Computed values

We ran DFT (PBE) on TbFe2SiC (space group Cmcm, orthorhombic) and found that its energy of formation is -0.53 eV per atom.

We ran WC on TaVSe5 (space group Pm, monoclinic) (remark: doubtful: it includes the strain energy of another functional's geometry) and found that its energy of formation is -0.37 eV per atom.

We ran PET-OMAD-S (machine-learned potential) on Ta4Si3Ge (space group Pmmm) and found that its energy of formation is -0.25 eV per atom.

We ran r²SCAN+rVV10 on Ga2AlN3 (space group P3m1, trigonal) (P3m1-ordered, unlike-pair fraction 17%) (remark: doubtful: it includes the strain energy of another functional's geometry) and found that its energy of formation is -1.07 eV per atom.